Simulation summary

Calculations on the W–O bond-breaking step in the wet etching of WO<sub>3</sub> (modeled by the WO<sub>2</sub>(OH)-OWO<sub>2</sub>OH cluster) by CH3COOH(aq) (extra explicit waters: 3, etchant: 1 M, path: new group binds to the metal first) with ωB97M-V/C-PCM//B3LYP-D4 (remark: this method missed its lab check; the change with temperature is unreliable; rough, as its top isn't a saddle; the metal has fewer neighbors than in many solids, so may react far more easily than its film; the metal may hold too few waters; ωB97M-V's barriers on metals are below measured ones; forms with a further bridge, which can be much lower, were left out) yield a common logarithm of the transition-state theory (TST) rate per bond per second in 1 molar etchant at 80 °C of 3.1.

Calculations on Si(OH)F<sub>2</sub>–CH<sub>3</sub> + H<sub>3</sub>O⁺(aq) (Si–C acid hydrolysis, low-k OSG cluster model) (plus 3 explicit H2O, etchant conc. 1 M, proceeding associatively) with r2SCAN-D4/SMD//B3LYP-D4 (remark: this method missed its lab check; the change with temperature is unreliable; probably too high, as the hydronium must stay beside the bond) yield a common logarithm of the transition-state theory (TST) rate per bond per second in 1 molar etchant at 80 °C of -14.1 and a common logarithm of the transition-state theory (TST) rate per bond per second in 1 molar etchant at 160 °C of -10.9.

Calculations on the aqueous cleavage of the Ti-O bond of TiF3-OTi(OH)3 (a cluster model of TiO2) by HF with H3O⁺ (3 further explicit waters, etchant at 1 mol/L, its parts already together, a path on which the metal first binds the new group) with LC-ωPBE-D3(BJ)/SMD//B3LYP-D4 (remark: this method missed its lab check; the change with temperature is unreliable; the metal has fewer neighbors than in many solids, so may react far more easily than its film; the metal may hold too few waters; ωB97M-V's barriers on metals are below measured ones; forms with a further bridge, which can be much lower, were left out) yield a log10 of the pseudo-first-order Eyring rate constant per bond in s⁻¹ at 80 °C and 1 mol/L preassociated etchant of 7.9.

Calculations on Ga–P bond scission in Ga(OH)<sub>2</sub>(H<sub>2</sub>O)-PH<sub>2</sub>, a molecular model of GaP, via acidic hydrolysis with H<sub>3</sub>O⁺ in water (hydrolytic pathway, 1 M etchant, 3 added explicit waters) with PBE0-D3(BJ)/SMD//B3LYP-D4 (remark: this method missed its lab check; the change with temperature is unreliable; the metal has fewer neighbors than in many solids, so may react far more easily than its film; the metal may hold too few waters; ωB97M-V's barriers on metals are below measured ones) yield a common logarithm of the transition-state theory (TST) rate per bond per second in 1 molar etchant at 80 °C of 4.8 and a common logarithm of the transition-state theory (TST) rate per bond per second in 1 molar etchant at 160 °C of 5.3.

With r2SCAN-D4/SMD//B3LYP-D4, we obtain for the aqueous cleavage of the Si-N bond of Si(NH2)(OH)2-NHSiH3 (a cluster model of silicon nitride) by water (3 further explicit waters, in pure water, associative path) (remark: this method missed its lab check; the change with temperature is unreliable; ωB97M-V's Si-N barriers are far below those from measured etch rates) a base-10 logarithm of the per-bond Eyring rate (s⁻¹) in neat water at 80 °C of 6.5 and a base-10 logarithm of the per-bond Eyring rate (s⁻¹) in neat water at 160 °C of 6.2.

Calculations on the wet chemical oxidation of the Si-Si bond in silicon (cluster model SiH<sub>2</sub>(OH)-SiH<sub>2</sub>SiH<sub>3</sub>) by aqueous HO<sub>2</sub>⁻ (stepwise oxidation mechanism, 3 additional explicit waters, etchant concentration 1 mol/L) with LC-ωPBE-D3(BJ)/SMD//B3LYP-D4 (remark: this method missed its lab check; the change with temperature is unreliable) yield a common logarithm of the transition-state theory (TST) rate per bond per second in 1 molar etchant at 80 °C of 5.5.

With ωB97M-V/C-PCM//B3LYP-D4, we obtain for the aqueous oxidation of the Si-Sn bond of SiF3-SnH3 (a cluster model of SiGeSn) by peracetic acid (3 further explicit waters, etchant at 1 mol/L, multistep oxidation) (remark: this method missed its lab check; the change with temperature is unreliable) a common logarithm of the transition-state theory (TST) rate per bond per second in 1 molar etchant at 80 °C of 2.8.

With ωB97M-V/C-PCM//B3LYP-D4, we obtain for the aqueous cleavage of the Hf-N bond of Hf(NH2)3-NHHf(NH2)3 (a cluster model of a nitrogen-rich nitride of Hf) by H2O2 (keeping its O-O bond) (extra explicit waters: 3, etchant: 1 M, path: new group binds to the metal first) (remark: this method missed its lab check; the change with temperature is unreliable; rough, as its top isn't a saddle; the metal has fewer neighbors than in many solids, so may react far more easily than its film; the metal may hold too few waters; ωB97M-V's barriers on metals are below measured ones; forms with a further bridge, which can be much lower, were left out) a common logarithm of the transition-state theory (TST) rate per bond per second in 1 molar etchant at 80 °C of 2.6.